Simulation summary

[r2SCAN+U] CsFeF4 (Pmma): elastic stiffness constant C44 = 19.6 GPa, elastic stiffness constant C55 = 17.3 GPa, elastic stiffness constant C66 = 22.0 GPa
[r2SCAN meta-GGA] TiCu4ZnGa2 (P4/mmm): elastic stiffness constant C11 = 229 GPa, elastic stiffness constant C12 = 67.6 GPa, elastic stiffness constant C13 = 121 GPa, elastic stiffness constant C33 = 163 GPa, elastic stiffness constant C44 = 80.6 GPa, elastic stiffness constant C66 = 38.2 GPa
[r2SCAN+rVV10] BaSbTe3 (P212121): elastic stiffness constant C11 = 35.1 GPa, elastic stiffness constant C12 = 15.7 GPa, elastic stiffness constant C13 = 23.5 GPa, elastic stiffness constant C22 = 50.8 GPa, elastic stiffness constant C23 = 23.1 GPa, elastic stiffness constant C33 = 52.6 GPa
[r2SCAN meta-GGA] LaBS3 (C2/m): elastic stiffness constant C44 = 35.1 GPa, elastic stiffness constant C55 = 44.0 GPa, elastic stiffness constant C66 = 4.0 GPa, elastic stiffness constant C15 = 16.4 GPa, elastic stiffness constant C25 = -0.4 GPa, elastic stiffness constant C35 = 14.6 GPa
[r2SCAN meta-GGA] MgIr3(SO4)6 (R3): elastic stiffness constant C15 = 6.4 GPa
[r2SCAN meta-GGA] MgCo6As2P2 (Amm2): elastic stiffness constant C44 = 108 GPa, elastic stiffness constant C55 = 75.9 GPa, elastic stiffness constant C66 = 85.9 GPa
[r2SCAN meta-GGA] Rh2SnTe (P21/c): elastic stiffness constant C46 = -1.8 GPa
[r2SCAN meta-GGA] Fe3Ga2Si3 (P-1): elastic stiffness constant C24 = 19.0 GPa, elastic stiffness constant C25 = -0.2 GPa, elastic stiffness constant C26 = -15.6 GPa, elastic stiffness constant C34 = -4.9 GPa, elastic stiffness constant C35 = 0.2 GPa, elastic stiffness constant C36 = 8.6 GPa
[r2SCAN meta-GGA] ordered LaRh2As1.5P0.5 (P-4m2): elastic stiffness constant C11 = 209 GPa, elastic stiffness constant C12 = 72.4 GPa, elastic stiffness constant C13 = 113 GPa, elastic stiffness constant C33 = 234 GPa, elastic stiffness constant C44 = 71.2 GPa, elastic stiffness constant C66 = 32.3 GPa
[r2SCAN meta-GGA] YRh5As2 (Immm): elastic stiffness constant C44 = 52.9 GPa, elastic stiffness constant C55 = 117 GPa, elastic stiffness constant C66 = 78.5 GPa
[r2SCAN+U+rVV10] MgMn2Br6 (C2/m): elastic stiffness constant C46 = 7.8 GPa
[r2SCAN meta-GGA] Mg4Pt2Ga3 (C2/m): elastic stiffness constant C11 = 121 GPa, elastic stiffness constant C12 = 62.9 GPa, elastic stiffness constant C13 = 42.0 GPa, elastic stiffness constant C22 = 177 GPa, elastic stiffness constant C23 = 58.1 GPa, elastic stiffness constant C33 = 141 GPa